Simulation summary

## Mg$_{2}$Ga$_{8}$Al (space group P4/mmm)
DFT (r2SCAN) results
mean Bader basin volume (Mg): 6.2 Å³
mean Bader basin volume (Ga): 21.8 Å³
mean Bader basin volume (Al): 12.7 Å³

## Y$_{4}$ZnN$_{2}$S (space group P$\bar{6}$m2)
DFT (r2SCAN) results
interband ε2 (0.5 eV): 19
interband ε2 (0.75 eV): 23
interband ε2 (1 eV): 36
interband ε2 (1.25 eV): 19
interband ε2 (1.5 eV): 7.8
interband ε2 (2 eV): 5.9

## Mg$_{2}$InNbO$_{6}$ (space group R3)
DFT (r2SCAN) results
bulk modulus: 164 GPa

## KBiTe$_{2}$ (space group R$\bar{3}$m)
r²SCAN shifted to the HSE06 gap+SOC results
computed onset above band gap: 0.15 eV
onset of direct absorption at 10 per μm: 1.29 eV
direct absorption at 589 nm: 27 per μm
efficiency of an ideal solar cell 0.5 μm thick by direct absorption: 25.7 %